Simulation summary

Ge<sub>2</sub>La<sub>3</sub> (space group Cmmm) / the learned potential PET-MAD, at its own relaxed structure and not DFT's / mean atomic volume of the MLFF-optimized structure: 28.49 A^3/atom / E<sub>f</sub> (MLIP energies, MLIP-relaxed geometries): -0.793 eV per atom / MLIP energy above competing phases (MLIP-relaxed structures): 110 meV atom⁻¹
Sr2Gd2O5 (space group P4/mmm) / r2SCAN / formation energy from the elements: -3.13 eV per atom
Cu<sub>3</sub>LiMn<sub>5</sub>O<sub>12</sub> (space group I2<sub>1</sub>2<sub>1</sub>2<sub>1</sub>) / r2SCAN+U / modulus of rigidity: 59 GPa / Young's modulus (Y): 157 GPa
FeGeTi (space group P-62m), j: 0.6, double counting: fixed, bands: r2scan, kelvin: 600 / r2SCAN+DMFT at 600 K with J = 0.6 eV and a fixed double counting / percentage of magnetic-ion-derived states at the poorer edge of the DMFT gap E<sub>g</sub>, reported as 0 if E<sub>g</sub> is zero or set by a wide band: 0.00 %
GeHf<sub>2</sub>NiTe<sub>5</sub> (space group R3m) / r2SCAN+rVV10 / formation energy from the elements: -0.65 eV per atom
CrO<sub>5</sub>P (space group P4/n) / PBEsol+DMFT at 600 K / relative spectral weight of the magnetic ions at the poorer edge of that gap: 65 %
Na<sub>3</sub>O<sub>4</sub>V(10-10) surface (space group P6<sub>3</sub>mc) / r2SCAN / ionisation energy: 5.16 eV
CrIr<sub>4</sub>Mn (space group Pmmn) / PBEsol / density: 18.36 g/cc / decomposition energy (negative if stable): 113 meV atom⁻¹ / DOS at the Fermi level: 0.93 per eV per atom
Ba<sub>3</sub>CaGeN<sub>4</sub> (space group P-1) / r2SCAN / formation energy from the elements: -0.72 eV per atom
PtO(SeO4) (space group P-1) / r2SCAN+rVV10 / mean atomic volume: 11.9 A^3/atom
Mn4Fe3Sb3 (space group Amm2) / r2SCAN+rVV10 (remark: the magnetic order is undecided) / max. atomic moment: 4.18 μ_B / spontaneous magnetization: 0.41 T / unsigned degree of spin polarisation at E<sub>F</sub>: 39 % / ferromagnetic stabilization energy relative to the lowest competing magnetic order: -34 meV per magnetic atom
Al<sub>2</sub>Fe<sub>3</sub>Ga (space group Pmmm) / r2SCAN / incompressibility: 137 GPa
Al<sub>4</sub>Ge<sub>3</sub> (space group P2/m) / r2SCAN / magnetization M: 0.00 μB per atom
Ni<sub>2</sub>SiTa (space group P6<sub>3</sub>/mmc) / PET-MAD, harmonic, on a structure that the potential relaxed and DFT didn't / wavenumber of the lowest-lying q = 0 optical phonon computed with an ML potential (negative for an unstable mode): 114 cm-1 / maximum phonon frequency at Γ from a machine-learned interatomic potential (no NAC): 385 cm-1 / minimum phonon frequency over cell-doubling q-points with a machine-learned interatomic potential (negative values denote imaginary frequencies): 69 cm-1 / imaginary soft-mode frequency from an ML potential (most negative value, 0 if none): 0 cm-1 / MLIP maximum phonon frequency: 395 cm-1 / average phonon frequency from a machine-learning interatomic potential: 212 cm-1
IrKSi (space group P4/nmm) / r2SCAN+rVV10 / magnetization M: 0.00 μB per atom
Al<sub>5</sub>N<sub>2</sub>O<sub>14</sub>Ta<sub>2</sub>V<sub>3</sub> (space group P1) / HSE06 / elastic modulus E at the HSE06 level: 312 GPa / modulus of rigidity from HSE06: 122 GPa / elastic bulk modulus: 236 GPa